Computed values

formula	symmetry	system	theory	remark	result
CrNi5Cu2	I4/mmm	-	PBEsol+SOC	-	magnetic moment 0.17 μB/atom
SrPb2Te3	#164	in the SrSn2Te3 lattice	HSE06	-	computed E_gap 1.66 eV
Zr3TiC2Pb2	#156	-	PET-MAD-S 1.6 (machine-learned potential)	-	elastic constant C44 72.23 GPa; Poisson's ratio (Hill) 0.201; aggregate compressional wave velocity VP 4.722 km/s; aggregate shear-wave velocity VS 2.888 km/s; ΘD (elastic) 362.8 K
CaCrBr6	#148	-	HSE06	without LO-TO splitting	highest Γ-point phonon frequency 245 cm-1
CuGe2O5	#2	-	PBEsol+SOC	-	maximum atom-resolved spin moment 0.614 μ_B; maximum absolute m_orb over all atomic sites 0.110 μ_B
Ni2Cu3Ag3Al2	#6	-	TM	doubtful: it includes the strain energy of another functional's geometry	ΔEf 0.10 eV per atom
Pd2Cu3In2	#12	-	MACE-MPA-0 (machine-learned potential)	-	compression modulus 111 GPa
Nb2AlN	#194	ε_biax = -1.2% in the (10-10) plane	PBEsol	-	atomic volume 13.5 A^3/atom
Ta3Sn	Pm-3n	-	optB88-vdW	-	DOS within ~0.2 eV of EF 1.205 states/eV per atom
Fe4Co2PdNi	#99	P = 4 GPa	r2SCAN	-	computed E_gap 0.00 eV
SnGeO3	#11	-	optB88-vdW	doubtful: it includes the strain energy of another functional's geometry	ΔEf -1.41 eV per atom
Au5Bi	#10	-	BEEF-vdW	-	DOS within ~0.2 eV of EF 0.339 states/eV per atom